Relaxed structures from a DFT study of these cases:
- C on O's site with added H near the interface of amorphous SiO2 on amorphous InGaZnO4
- C on O's site near the interface of amorphous SiO2 on amorphous InGaZnO4

They can include metastable forms and reference structures, such as a clean host or a free molecule. Learned potentials proposed many of the starting structures, and made any amorphous part.

A periodic cell (CGa20In20O149Si35Zn20, charge +2), relaxed in r2SCAN:
245
Lattice="11 0 0 0 11 0 0 0 26.3236" pbc="T T T"
O 4.704 2.811 0.212
Si 9.626 10.021 0.191
O 7.08 1.624 0.319
In 8.682 4.617 0.254
In 4.543 4.881 0.393
O 7.964 9.907 0.454
O 10.273 0.407 0.595
O 1.518 7.489 0.559
Zn 9.089 1.783 0.656
Zn 0.286 5.954 0.817
Ga 6.458 10.966 0.77
O 2.123 2.654 0.888
O 2.278 10.491 0.88
O 10.204 8.85 1.156
O 9.401 6.054 1.429
In 8.367 7.796 1.641
O 8.952 3.225 2.017
Ga 0.964 8.693 2.036
In 1.87 1.079 2.228
O 0.811 4.784 2.321
O 4.266 5.234 2.428
O 6.01 10.655 2.484
Zn 4.535 9.404 2.822
Ga 10.529 3.603 2.945
Zn 2.57 4.214 2.87
O 2.739 8.482 2.865
O 5.938 2.792 3.06
O 0.752 10.291 3.141
O 0.119 7.498 3.227
O 0.288 1.995 3.289
O 3.481 10.974 3.426
Zn 7.783 2.468 3.462
O 8.059 8.525 3.536
O 3.002 2.521 3.614
Ga 5.52 4.489 3.661
Zn 3.579 6.964 3.755
O 6.962 5.585 3.884
Zn 7.359 10.271 3.907
In 5.014 1.221 4.061
O 8.512 0.821 4.176
Zn 0.571 5.884 4.178
Ga 2.197 9.904 4.24
O 5.075 8.124 4.274
O 2.466 5.624 4.542
O 10.172 4.435 4.583
In 10.588 0.582 4.664
In 9.847 8.155 4.701
Zn 6.779 7.355 4.847
O 6.105 10.837 5.284
Ga 2.529 2.136 5.35
O 4.762 4.517 5.364
O 1.687 0.506 5.474
O 7.229 3.058 5.497
In 8.225 4.92 5.486
O 2.628 8.954 5.716
O 10.507 9.776 5.707
O 8.538 6.96 5.791
O 4.262 1.86 5.979
O 0.191 6.913 6.025
Zn 4.992 9.255 6.017
Ga 3.147 4.949 6.212
O 10.072 1.794 6.335
In 7.915 1.231 6.388
O 1.818 3.529 6.368
Zn 10.797 3.597 6.4
Ga 1.754 7.629 6.636
Ga 5.587 3.468 6.71
O 6.21 7.922 6.953
O 9.419 4.769 7.292
O 2.938 6.405 7.278
In 2.021 10.492 7.346
O 8.169 10.475 7.44
O 6.64 4.885 7.539
Ga 10 6.584 7.493
O 6.139 1.82 7.63
Zn 10.037 9.813 7.603
O 4.212 10.125 7.605
Ga 4.523 0.937 7.743
O 3.998 3.951 7.864
Ga 7.515 8.816 7.895
O 2.745 1.294 8.202
O 9.223 8.091 8.227
O 1.507 8.617 8.214
Zn 10.336 1.629 8.413
Ga 2.366 3.069 8.427
Zn 5.702 6.594 8.374
O 8.484 2.226 8.465
O 0.297 10.969 8.469
Ga 7.942 4.029 8.618
O 0.386 6.119 8.728
O 0.518 3.232 8.765
Ga 6.816 1.489 9.436
In 2.285 6.934 9.398
O 4.326 7.62 9.439
O 6.857 9.102 9.607
O 5.032 0.704 9.7
Ga 10.76 4.672 9.671
Zn 4.815 4.099 9.846
In 4.769 9.587 9.812
O 6.604 3.333 9.904
O 8.93 4.947 9.904
Zn 0.891 9.669 10.048
O 3.114 3.052 10.212
O 6.282 6.133 10.372
O 3.478 5.555 10.559
O 2.825 10.14 10.732
O 7.669 0.732 10.869
In 8.358 9.67 10.931
O 10.297 10.399 10.865
In 3.123 1.149 10.975
O 1.385 8.011 11.06
Ga 7.924 5.892 11.201
O 0.53 5.012 11.313
Ga 4.777 6.735 11.299
O 9.766 2.578 11.41
Zn 2.341 4.266 11.513
O 8.961 7.347 11.64
Ga 10.57 0.96 11.847
In 7.74 2.693 11.834
O 1.271 1.661 11.959
O 4.774 8.535 11.987
O 5.701 2.548 12.317
In 0.142 6.947 12.345
Zn 10.567 3.889 12.624
O 7.603 4.691 12.561
In 2.7 8.97 12.728
O 7.599 9.522 12.857
O 3.602 1.144 13.041
O 4.582 5.753 13.029
O 9.923 0.113 13.418
O 2.46 4.209 13.433
O 2.204 6.91 13.36
Si 5.111 1.57 13.509
Zn 8.523 7.923 13.544
Ga 5.771 9.232 13.499
O 5.938 0.171 13.621
O 10.248 5.552 13.647
O 10.416 8.443 13.672
O 1.372 10.217 13.736
Zn 7.911 0.256 13.773
In 5.963 4.253 13.888
Si 3.13 5.661 13.853
In 1.912 2.078 13.991
O 8.223 2.166 14.022
O 10.867 2.728 14.138
Si 10.839 9.937 14.135
O 6.617 7.737 14.316
O 4.091 9.274 14.477
O 5.122 2.557 14.761
Si 9.48 2.608 14.985
Si 9.775 5.525 15.196
O 3.461 5.68 15.433
O 8.652 6.711 15.386
O 6.384 5.316 15.528
O 9.129 4.091 15.552
Si 6.993 6.765 15.574
O 10.383 10.072 15.7
O 2.185 2.149 15.96
Si 4.061 9.766 16.045
O 0.048 5.808 16.139
O 9.741 1.601 16.218
O 5.406 10.639 16.254
O 2.783 10.642 16.47
O 7.916 10.819 16.461
Si 9.525 0.058 16.648
Si 3.625 5.128 16.949
O 4.47 3.779 17.006
O 6.608 7.487 16.964
Si 2.521 1.122 17.127
O 4.165 8.519 17.061
Si 6.527 0.223 17.238
O 6.345 1.819 17.448
O 2.133 4.929 17.56
Si 0.643 5.541 17.604
Si 5.217 7.538 17.794
O 4.442 6.141 17.918
Si 5.013 2.614 17.952
O 3.813 1.527 18.054
O 1.284 1.035 18.164
O 9.954 10.815 18.179
O 0.685 6.981 18.35
O 10.675 4.547 18.439
O 6.462 10.528 18.702
Si 10.967 0.764 19.02
O 10.118 2.109 19.332
O 5.684 8.053 19.261
O 5.42 3.308 19.387
Si 10.498 3.611 19.733
O 2.667 8.073 19.741
Si 1.197 7.385 19.806
Si 5.896 9.549 19.838
O 0.387 0.082 20.415
O 4.423 9.964 20.417
O 3.312 4.378 20.532
O 0.188 8.444 20.496
O 0.877 3.498 20.581
Si 4.881 4.077 20.68
O 9.377 4.26 20.724
O 1.286 6.083 20.769
O 5.549 5.547 21.044
Si 3.369 8.874 20.965
Si 1.854 4.626 21.14
O 6.877 9.527 21.133
Si 0.618 9.78 21.309
O 2.175 9.614 21.781
O 4.113 7.743 21.901
O 5.151 3.197 22.011
O 6.272 0.879 22.101
Si 5.052 6.492 22.247
Si 8.973 4.03 22.259
O 7.791 2.964 22.359
Si 6.684 10.382 22.508
O 10.697 9.919 22.617
Si 6.34 2.357 22.693
O 1.937 4.557 22.767
O 8.392 5.404 22.938
O 10.259 3.647 23.145
O 6.364 7.091 23.067
O 8.931 7.995 23.07
O 8.139 10.463 23.254
O 4.304 5.615 23.413
Si 7.919 6.827 23.371
Si 9.418 9.516 23.461
O 5.565 9.802 23.492
Si 2.816 5.197 23.921
O 6.129 2.377 24.299
O 2.148 6.553 24.532
Si 10.614 3.526 24.722
O 0.922 2.582 24.847
In 5.429 8.564 25.041
O 9.864 9.524 25
O 3.004 4.074 25.135
O 3.011 1.039 25.204
O 7.916 6.828 25.155
O 3.057 9.066 25.189
O 9.243 2.928 25.422
O 10.718 4.94 25.535
Si 2.35 2.516 25.633
Si 2.647 7.536 25.726
Si 6.154 2.738 25.857
Si 3.252 10.595 25.948
C 7.2 7.508 25.963
O 6.66 4.316 26.136
O 4.143 6.933 26.152
O 4.893 10.357 26.252

A periodic cell (CGa20In20O149Si35Zn20, net moment 2 μB), relaxed in r2SCAN:
245
Lattice="11 0 0 0 11 0 0 0 26.3236" pbc="T T T"
O 4.699 10.338 0.081
O 7.647 10.067 0.16
Si 9.31 10.062 0.168
O 6.678 1.876 0.387
O 4.517 3.644 0.547
O 1.436 7.455 0.489
O 9.861 0.541 0.616
Zn 0.409 5.723 0.568
Zn 8.72 2.147 0.652
O 1.859 2.469 0.66
O 1.952 10.396 0.729
Ga 6.246 0.141 0.772
In 5.225 5.734 0.827
O 9.533 5.956 1.063
O 9.955 8.991 1.209
C 6.659 7.577 1.266
In 0.81 0.849 1.61
Zn 2.814 3.705 1.947
Ga 0.785 8.597 1.98
O 9.003 3.194 2.223
O 1.029 4.761 2.218
In 8.673 7.487 2.158
O 6.27 10.92 2.576
O 4.338 5.444 2.655
Ga 10.627 3.688 2.897
O 2.399 8.384 2.921
Zn 4.984 9.447 2.985
O 6.089 2.967 3.145
O 0.594 10.271 3.112
O 3.657 10.811 3.146
O 0.373 2.04 3.245
O 10.706 7.436 3.172
O 3.259 2.707 3.485
Zn 7.877 2.502 3.627
Zn 3.565 7.005 3.597
In 4.939 1.336 3.748
Ga 5.613 4.625 3.779
O 8.137 8.685 3.92
O 7.153 5.676 3.958
Zn 0.734 5.959 4.021
Ga 2.276 9.984 4.004
O 5.13 8.049 4.241
Zn 7.352 10.4 4.285
O 8.582 0.882 4.46
O 10.356 4.54 4.557
In 10.734 0.675 4.732
O 2.423 6.176 4.916
Zn 6.872 7.394 4.969
In 9.953 8.326 4.952
Ga 2.65 2.31 5.145
O 1.906 0.625 5.271
O 5.715 10.841 5.33
O 4.911 4.787 5.478
In 8.428 4.985 5.524
O 2.723 9.096 5.624
O 4.477 2.137 5.748
O 7.354 3.168 5.652
O 10.864 9.903 5.858
O 8.666 7.002 6.013
Zn 4.824 9.042 5.993
O 0.246 7.055 6.108
O 1.983 3.64 6.253
Ga 3.251 5.077 6.25
O 10.324 1.927 6.38
Zn 0.007 3.749 6.416
Ga 1.953 7.615 6.467
In 8.179 1.415 6.585
Ga 5.669 3.534 6.72
O 6.244 7.883 6.927
Ga 4.792 0.732 6.978
O 8.286 10.378 7.066
In 2.056 10.541 7.207
O 9.575 4.807 7.353
O 3.098 6.489 7.399
Ga 10.072 6.685 7.549
O 4.328 10.061 7.617
O 6.214 1.686 7.689
O 6.719 4.896 7.664
Zn 10.137 9.891 7.698
O 3.051 1.282 7.832
Ga 7.579 8.835 7.795
O 4.122 3.985 7.887
O 1.641 8.666 8.15
O 9.289 8.203 8.349
Ga 2.595 2.949 8.38
Zn 5.755 6.584 8.394
O 0.444 0.062 8.504
Zn 10.54 1.743 8.459
O 8.664 2.263 8.495
O 0.748 3.295 8.721
Ga 8.018 3.999 8.668
O 0.427 6.198 8.798
In 2.357 6.975 9.371
O 4.422 7.613 9.511
O 6.893 9.217 9.469
Ga 6.602 1.405 9.553
Ga 10.868 4.68 9.633
In 4.761 9.611 9.728
Zn 4.874 4.108 9.832
O 6.645 3.269 9.929
O 9.023 4.871 9.966
Zn 1.001 9.639 9.989
O 5.027 0.616 10.086
O 3.2 2.958 10.203
O 6.351 6.115 10.421
O 3.542 5.526 10.56
O 7.756 0.712 10.816
In 8.41 9.611 10.825
O 2.826 10.093 10.786
O 10.363 10.316 10.822
In 3.219 1.092 11.092
O 1.431 7.959 11.07
Ga 7.992 5.841 11.223
O 0.601 4.946 11.312
Ga 4.824 6.713 11.319
O 9.854 2.495 11.398
Zn 2.417 4.212 11.478
O 9.02 7.301 11.634
Ga 10.645 0.869 11.812
In 7.818 2.657 11.793
O 1.334 1.593 12.003
O 4.789 8.471 12.053
In 0.181 6.881 12.329
O 5.784 2.491 12.387
Zn 10.647 3.811 12.6
O 7.657 4.634 12.574
In 2.723 8.903 12.725
O 7.59 9.458 12.735
O 4.617 5.703 13.069
O 3.661 1.117 13.163
O 9.971 0.032 13.38
O 2.507 4.143 13.425
O 2.224 6.84 13.382
Zn 8.542 7.913 13.511
Ga 5.785 9.199 13.513
Zn 7.963 0.192 13.601
Si 5.186 1.531 13.59
O 10.254 5.479 13.616
O 5.995 0.116 13.689
O 10.436 8.365 13.68
O 1.401 10.126 13.775
In 6.023 4.215 13.898
Si 3.158 5.599 13.876
In 1.944 2.05 14.028
O 8.271 2.079 13.962
Si 10.861 9.861 14.136
O 10.899 2.684 14.155
O 6.709 7.795 14.404
O 4.11 9.219 14.512
O 5.21 2.533 14.831
Si 9.492 2.531 14.956
Si 9.774 5.436 15.161
O 8.686 6.637 15.409
O 9.092 4.011 15.505
O 6.366 5.333 15.526
O 3.438 5.611 15.471
Si 7.038 6.751 15.622
O 10.346 10.002 15.684
O 2.133 2.048 16.009
O 0.062 5.655 16.098
Si 4.069 9.704 16.076
O 9.726 1.527 16.197
O 5.378 10.622 16.296
O 2.752 10.53 16.502
O 7.896 10.749 16.522
Si 9.501 10.988 16.644
Si 3.603 5.11 17.007
O 6.672 7.422 17.046
O 4.403 3.732 17.082
O 4.231 8.469 17.097
Si 2.49 1.009 17.157
Si 6.513 0.187 17.274
O 6.335 1.788 17.448
O 2.102 4.965 17.629
Si 0.579 5.507 17.607
Si 5.272 7.502 17.865
O 3.807 1.408 18.036
Si 4.975 2.527 17.962
O 4.469 6.111 17.952
O 1.289 0.939 18.239
O 9.961 10.738 18.164
O 0.537 6.999 18.25
O 10.581 4.546 18.46
O 6.436 10.528 18.756
Si 10.921 0.713 19.033
O 10.052 2.064 19.24
O 5.723 8.06 19.331
O 5.341 3.108 19.442
O 2.561 8.095 19.602
Si 10.304 3.573 19.721
Si 1.101 7.393 19.697
Si 5.841 9.583 19.913
O 3.082 4.077 20.38
O 4.314 9.937 20.352
O 0.251 0.062 20.468
O 0.113 8.424 20.459
O 9.056 4.097 20.643
O 1.251 6.045 20.568
O 0.61 3.512 20.665
Si 4.65 3.866 20.669
O 5.254 5.353 20.927
Si 3.285 8.81 20.87
Si 1.72 4.589 21.055
Si 0.561 9.735 21.315
O 6.703 9.735 21.27
O 2.128 9.569 21.709
O 3.988 7.641 21.764
O 4.824 2.998 22.027
Si 4.964 6.403 22.12
Si 8.725 3.979 22.222
O 7.409 3.089 22.486
O 6.405 6.989 22.52
O 1.869 4.688 22.653
O 10.766 9.824 22.699
O 6.02 0.832 22.801
Si 6.702 10.365 22.779
O 8.494 5.433 22.946
Si 6.007 2.426 22.961
O 10.02 3.384 22.982
O 8.845 8.061 22.953
O 8.271 10.618 23.148
Si 7.811 6.873 23.271
O 4.298 5.562 23.372
Si 9.4 9.511 23.451
Si 2.819 5.076 23.879
O 6.002 9.404 23.856
O 5.681 2.832 24.502
Si 10.459 3.389 24.54
O 2.211 6.382 24.643
O 0.644 2.293 24.703
O 2.839 3.731 24.808
O 7.544 6.867 24.883
O 9.753 9.555 25.027
O 2.933 0.942 25.131
O 2.809 9.092 25.07
O 10.807 4.868 25.156
Si 2.13 2.366 25.378
O 9.057 3.095 25.353
In 6.039 8.447 25.611
In 8.642 5.226 25.729
Si 2.619 7.577 25.67
Si 3.094 10.489 25.912
Si 5.845 3.156 26.074
O 4.166 7.22 26.128
O 6.75 4.523 26.288

A periodic cell (CGa20In20O149Si35Zn20, charge +4), relaxed in r2SCAN:
245
Lattice="11 0 0 0 11 0 0 0 26.3236" pbc="T T T"
O 4.714 10.038 0.049
O 6.742 1.593 0.215
O 7.485 9.446 0.152
Si 9.141 9.861 0.204
O 4.696 3.368 0.44
Zn 0.484 5.639 0.404
O 1.71 7.279 0.627
Ga 6.276 10.89 0.601
Zn 8.722 2.011 0.69
O 2.091 2.329 0.659
O 9.593 5.937 0.747
In 5.331 5.34 0.794
O 2.036 10.218 0.763
O 10.167 8.836 0.957
O 9.049 0.171 1.178
Ga 1.087 8.698 1.807
Zn 2.479 3.792 1.859
In 9.171 7.339 2.07
In 1.854 0.863 2.158
O 8.848 3.173 2.222
O 0.782 4.669 2.187
O 6.222 10.568 2.396
O 3.917 5.001 2.472
C 6.355 6.419 2.455
Zn 4.731 9.236 2.733
O 7.49 6.039 2.832
O 2.927 8.403 2.85
Ga 10.491 3.513 2.911
Zn 8.181 10.613 2.909
O 0.061 7.42 3.117
O 0.822 10.106 3.128
O 0.287 1.859 3.151
O 5.835 2.445 3.24
O 5.688 7.278 3.165
O 3.524 10.963 3.193
Zn 3.365 6.638 3.348
O 8.465 8.79 3.411
Zn 7.712 2.631 3.627
O 2.934 2.708 3.605
Ga 4.551 3.653 3.654
Zn 0.67 5.757 4.039
In 5.314 0.615 4.109
Ga 2.367 9.831 4.165
O 8.429 0.86 4.371
O 10.234 4.45 4.554
In 10.669 0.611 4.707
Zn 6.934 8.199 4.697
O 5.538 9.568 4.726
In 10.015 8.23 4.832
O 2.398 6.047 4.897
O 1.799 0.438 5.346
O 4.787 4.453 5.312
Ga 2.67 2.054 5.354
O 8.338 7.095 5.416
O 7.378 3.254 5.522
In 8.299 5.109 5.656
O 2.778 8.895 5.679
O 4.43 1.572 5.785
O 10.7 9.848 5.803
O 0.145 6.917 6.083
O 1.946 3.522 6.324
Ga 3.245 4.957 6.282
O 10.265 1.855 6.372
Zn 10.914 3.695 6.41
Zn 4.711 8.92 6.381
In 8.167 1.411 6.517
Ga 1.89 7.449 6.465
Ga 5.733 3.535 6.716
O 6.21 7.904 7.085
O 9.546 4.891 7.328
In 1.989 10.426 7.298
O 8.18 10.464 7.263
O 3.099 6.397 7.393
O 6.22 1.808 7.546
O 6.763 4.942 7.53
Ga 4.546 0.946 7.723
Ga 10.225 6.639 7.717
Zn 10.051 9.833 7.663
O 4.171 10.134 7.749
O 4.127 3.873 7.827
O 2.74 1.348 7.896
Ga 7.508 8.889 7.946
O 1.494 8.52 8.042
O 9.217 8.099 8.148
Ga 2.414 3.065 8.397
Zn 10.45 1.651 8.536
O 8.58 2.294 8.486
Zn 5.761 6.646 8.526
O 0.349 10.954 8.528
Ga 7.998 4.089 8.698
O 0.568 3.268 8.754
O 0.521 6.078 8.872
In 2.348 7.046 9.416
Ga 6.781 1.548 9.455
O 4.361 7.708 9.534
O 5.003 0.814 9.656
O 6.902 9.238 9.65
Ga 10.817 4.63 9.788
O 6.619 3.384 9.875
Zn 4.819 4.113 9.888
O 8.992 5.031 9.933
In 4.797 9.675 9.935
O 3.099 3.058 10.176
Zn 0.901 9.777 10.171
O 6.318 6.19 10.425
O 3.536 5.569 10.556
O 2.837 10.225 10.779
O 7.643 0.788 10.858
O 10.277 10.525 10.888
In 3.111 1.223 11.097
O 1.384 8.085 11.073
In 8.359 9.753 11.072
Ga 7.957 5.928 11.269
O 9.754 2.645 11.426
O 0.561 5.028 11.406
Ga 4.791 6.773 11.364
Zn 2.384 4.309 11.535
O 8.963 7.407 11.684
In 7.726 2.663 11.929
Ga 10.561 1.041 11.95
O 1.26 1.757 12.016
O 4.787 8.594 12.027
O 5.648 2.542 12.288
In 0.154 6.994 12.39
O 7.58 4.688 12.572
Zn 10.547 3.94 12.694
In 2.699 9.008 12.801
O 7.608 9.565 12.982
O 3.571 1.172 13.131
O 4.572 5.795 13.065
O 2.196 6.932 13.364
O 9.889 0.146 13.467
Si 5.099 1.599 13.534
O 2.477 4.228 13.456
O 5.913 0.197 13.648
Zn 8.528 7.945 13.625
Ga 5.756 9.256 13.577
O 10.19 5.611 13.666
O 10.425 8.487 13.709
O 1.351 10.282 13.73
In 5.956 4.303 13.93
Si 3.118 5.69 13.895
Zn 7.872 0.239 14.057
In 1.889 2.136 14.077
O 8.19 2.174 14.062
O 10.823 2.749 14.17
Si 10.832 9.985 14.176
O 6.576 7.729 14.333
O 4.051 9.249 14.509
O 5.137 2.604 14.767
Si 9.441 2.64 15.031
Si 9.731 5.56 15.225
O 8.617 6.756 15.416
O 3.425 5.704 15.471
O 9.069 4.128 15.557
O 6.367 5.331 15.582
Si 6.954 6.79 15.618
O 10.393 10.12 15.744
O 2.041 2.106 16.049
Si 4.003 9.729 16.088
O 0.01 5.805 16.152
O 5.372 10.58 16.24
O 9.697 1.637 16.263
O 7.886 10.841 16.372
O 2.714 10.601 16.477
Si 9.499 0.086 16.683
O 4.353 3.743 17.004
Si 3.561 5.127 16.992
O 6.565 7.52 16.992
O 4.112 8.49 17.104
Si 6.487 0.198 17.211
Si 2.425 1.054 17.185
O 6.276 1.789 17.376
O 2.06 4.968 17.589
Si 0.568 5.577 17.643
Si 5.179 7.522 17.841
Si 4.937 2.56 17.911
O 4.429 6.11 17.943
O 3.76 1.453 18.038
O 9.847 10.835 18.226
O 1.224 0.934 18.262
O 0.602 7.046 18.323
O 10.576 4.609 18.492
O 6.465 10.499 18.668
Si 10.869 0.762 19.102
O 10.036 2.136 19.326
O 5.664 8.045 19.296
O 5.357 3.2 19.351
O 2.63 8.088 19.696
Si 10.345 3.647 19.765
Si 1.148 7.431 19.776
Si 5.874 9.559 19.837
O 3.127 4.23 20.322
O 4.393 9.967 20.384
O 0.218 0.105 20.534
O 0.166 8.484 20.508
Si 4.69 3.972 20.578
O 0.675 3.549 20.673
O 9.153 4.242 20.738
O 1.237 6.101 20.688
O 5.336 5.438 20.892
Si 3.354 8.857 20.928
Si 1.769 4.638 21.068
O 6.826 9.602 21.139
Si 0.615 9.787 21.363
O 2.193 9.647 21.739
O 4.849 3.092 21.934
O 4.074 7.702 21.863
Si 5.037 6.43 22.12
O 6.133 0.876 22.31
Si 8.808 3.996 22.284
O 7.434 3.202 22.493
Si 6.777 10.418 22.538
O 6.484 7.003 22.596
O 1.972 4.646 22.675
Si 6.046 2.406 22.753
O 10.854 9.806 22.784
O 8.332 10.67 22.937
O 10.055 3.279 23.02
O 8.603 5.42 23.194
O 8.882 8.105 23.24
O 4.406 5.537 23.375
Si 7.857 6.883 23.404
Si 9.432 9.637 23.465
O 5.99 9.673 23.737
Si 2.986 4.889 23.872
O 5.694 2.508 24.337
Si 10.597 3.183 24.541
O 0.791 2.107 24.7
O 3.017 3.486 24.718
O 2.421 6.056 24.891
O 7.423 6.83 24.998
O 9.661 10.011 25.035
O 3.012 0.709 25.139
O 10.937 4.678 25.112
O 2.875 8.835 25.068
In 5.958 8.37 25.233
Si 2.28 2.174 25.344
O 9.254 2.846 25.42
In 8.712 5.002 25.514
Si 2.849 7.349 25.752
Si 5.953 2.882 25.867
Si 3.13 10.255 25.864
O 6.873 4.245 26.041
O 4.455 7.11 26.186

A periodic cell (CGa20In20O149Si35Zn20, charge +1, net moment 1 μB), relaxed in r2SCAN:
245
Lattice="11 0 0 0 11 0 0 0 26.3236" pbc="T T T"
O 4.618 2.943 0.093
C 4.924 7.258 0.08
Si 9.277 9.896 0.062
O 7.605 9.694 0.174
O 9.774 0.369 0.28
O 6.991 1.651 0.343
In 4.876 5.122 0.393
O 1.167 7.771 0.528
Zn 9.034 2.026 0.585
O 3.776 7.835 0.588
Zn 0.236 5.94 0.668
Ga 6.342 10.983 0.699
O 2.282 2.859 1.038
O 9.245 5.975 1.031
O 2.906 10.761 1.117
O 9.857 8.967 1.28
O 8.915 3.156 2.144
Ga 0.612 8.719 2.132
In 8.675 7.457 2.179
In 1.967 1.189 2.316
O 0.713 4.922 2.291
O 5.808 10.682 2.399
O 4.201 5.268 2.464
Zn 4.126 9.529 2.514
Zn 2.528 4.187 2.587
Ga 10.466 3.664 2.914
O 2.334 8.476 2.987
O 5.862 2.83 3.075
O 0.617 10.404 3.081
O 0.355 2.113 3.335
O 10.609 7.497 3.26
Zn 7.709 2.437 3.419
Zn 3.498 6.994 3.642
O 3.026 2.615 3.658
Ga 5.436 4.525 3.678
O 7.898 8.511 3.729
O 3.362 10.968 3.657
Zn 7.144 10.275 3.812
O 6.897 5.652 3.904
In 4.931 1.258 4.065
O 8.406 0.758 4.168
Zn 0.479 5.959 4.173
O 4.902 8.226 4.162
Ga 1.988 9.919 4.298
In 10.49 0.665 4.611
O 10.104 4.506 4.573
O 2.342 5.774 4.579
Zn 6.545 7.366 4.895
In 9.65 8.258 5.002
Ga 2.457 2.184 5.35
O 6.014 10.893 5.278
O 4.698 4.601 5.393
O 1.558 0.595 5.513
O 7.119 3.074 5.509
In 8.145 4.91 5.497
O 10.601 9.85 5.734
O 2.511 9.013 5.78
Zn 4.818 9.312 5.903
O 4.189 1.919 6.012
O 8.419 6.923 5.955
O 0.092 6.962 6.065
Ga 3.046 5.014 6.157
In 7.795 1.21 6.339
O 9.955 1.842 6.294
Zn 10.736 3.623 6.341
O 1.755 3.576 6.38
Ga 5.488 3.476 6.711
Ga 1.676 7.648 6.666
O 6.074 7.938 6.891
O 8.129 10.384 7.247
O 9.359 4.736 7.308
O 2.844 6.41 7.31
In 1.927 10.526 7.351
Ga 9.905 6.562 7.537
O 6.073 1.808 7.639
O 6.571 4.882 7.556
Zn 9.978 9.855 7.644
O 4.142 10.137 7.585
Ga 4.449 0.944 7.734
Ga 7.434 8.783 7.827
O 3.947 3.972 7.895
O 2.681 1.303 8.238
O 9.163 8.117 8.243
Zn 5.613 6.559 8.32
O 1.44 8.637 8.26
Zn 10.269 1.671 8.364
Ga 2.319 3.091 8.426
O 0.222 0.012 8.496
O 8.408 2.196 8.455
Ga 7.881 4.003 8.613
O 0.475 3.229 8.778
O 0.308 6.126 8.754
Ga 6.738 1.483 9.434
In 2.231 6.921 9.405
O 4.287 7.589 9.409
O 6.804 9.128 9.54
O 4.963 0.69 9.704
Ga 10.708 4.656 9.675
Zn 4.762 4.086 9.838
In 4.705 9.568 9.751
O 6.553 3.32 9.914
O 8.879 4.913 9.904
Zn 0.835 9.636 10.046
O 3.063 3.046 10.225
O 6.252 6.121 10.375
O 3.422 5.551 10.569
O 2.774 10.107 10.706
O 7.616 0.704 10.838
In 3.053 1.123 10.933
In 8.29 9.654 10.906
O 10.244 10.342 10.885
O 1.344 7.984 11.077
Ga 7.882 5.847 11.21
O 0.482 4.987 11.318
Ga 4.745 6.709 11.283
O 9.725 2.534 11.412
Zn 2.296 4.248 11.524
O 8.937 7.29 11.656
In 7.708 2.636 11.839
Ga 10.522 0.914 11.851
O 4.749 8.508 11.942
O 1.221 1.617 11.954
O 5.664 2.518 12.305
In 0.109 6.917 12.361
Zn 10.525 3.859 12.616
O 7.587 4.637 12.567
In 2.67 8.937 12.69
O 7.58 9.492 12.849
O 3.556 1.097 13.004
O 4.552 5.712 13.017
O 9.889 0.079 13.441
O 2.435 4.164 13.443
O 2.179 6.872 13.353
Ga 5.751 9.187 13.447
Si 5.063 1.518 13.472
Zn 8.504 7.897 13.536
O 5.907 0.131 13.57
O 10.289 5.514 13.692
O 10.396 8.416 13.703
O 1.353 10.192 13.703
Si 3.103 5.624 13.844
Zn 7.876 0.198 13.883
In 5.915 4.193 13.863
In 1.874 2.017 13.988
O 8.191 2.132 14.035
O 10.835 2.703 14.121
Si 10.831 9.914 14.139
O 6.586 7.687 14.286
O 4.07 9.201 14.412
O 5.051 2.494 14.733
Si 9.456 2.593 14.978
Si 9.77 5.497 15.225
O 3.434 5.653 15.423
O 8.632 6.677 15.351
O 6.368 5.254 15.491
Si 6.974 6.704 15.532
O 9.103 4.069 15.556
O 10.442 10.082 15.723
O 1.999 1.979 15.981
Si 4.058 9.674 15.981
O 9.749 1.617 16.229
O 10.985 5.779 16.239
O 5.397 10.568 16.155
O 7.927 10.842 16.238
O 2.761 10.51 16.405
Si 9.528 0.069 16.613
O 4.426 3.708 16.946
Si 3.605 5.072 16.927
O 6.621 7.399 16.937
O 4.201 8.434 16.986
Si 6.541 0.183 17.085
Si 2.444 0.951 17.111
O 6.298 1.759 17.345
O 2.118 4.821 17.531
Si 0.654 5.487 17.671
Si 5.232 7.47 17.768
Si 4.944 2.514 17.871
O 4.427 6.085 17.891
O 3.766 1.409 17.955
O 1.293 0.732 18.233
O 9.822 10.836 18.174
O 0.825 6.93 18.387
O 6.641 10.435 18.503
O 10.698 4.528 18.565
Si 10.941 0.604 19.083
O 5.742 8.032 19.2
O 5.297 3.158 19.323
O 10.308 2.047 19.441
O 2.852 8.24 19.558
Si 6.084 9.537 19.708
Si 1.543 7.305 19.768
Si 10.55 3.576 19.857
O 4.654 10.079 20.279
O 0.2 10.786 20.449
O 2.028 5.957 20.514
Si 4.901 3.877 20.695
O 5.115 5.49 20.743
O 0.524 8.162 20.687
O 0.858 3.638 20.789
O 9.335 4.089 20.823
Si 3.57 9.007 20.804
O 7.143 9.546 20.915
O 3.346 3.657 21.041
Si 2.046 4.56 21.31
Si 0.803 9.613 21.371
O 2.401 9.782 21.61
O 4.275 7.873 21.738
O 5.78 3.262 21.889
Si 5.118 6.525 21.983
O 6.459 0.727 22.191
O 6.671 6.837 22.279
Si 9.167 3.864 22.41
Si 7.105 10.254 22.379
O 8.163 2.658 22.729
Si 6.615 2.214 22.751
O 9.106 7.838 22.8
O 0.11 9.594 22.823
O 1.994 4.966 22.897
O 8.64 10.439 22.888
O 8.566 5.218 23.143
O 10.56 3.587 23.157
Si 7.983 6.753 23.181
O 4.459 5.83 23.33
Si 9.643 9.274 23.376
O 6.302 9.379 23.436
Si 3.006 5.533 24.007
O 6.074 2.275 24.275
Si 10.918 3.708 24.739
O 2.501 6.896 24.74
O 7.63 6.876 24.774
O 1.249 2.889 25.041
O 9.704 9.199 24.988
O 3.199 4.427 25.221
O 10.913 5.281 25.217
In 6.189 8.504 25.203
O 2.628 9.508 25.217
O 3.098 1.264 25.256
O 9.525 3.233 25.498
In 8.595 5.148 25.6
Si 6.115 2.728 25.805
Si 2.747 2.808 25.79
Si 2.446 8.037 25.876
O 4.999 10.458 25.876
Si 3.391 10.809 25.897
O 6.746 4.227 26.03
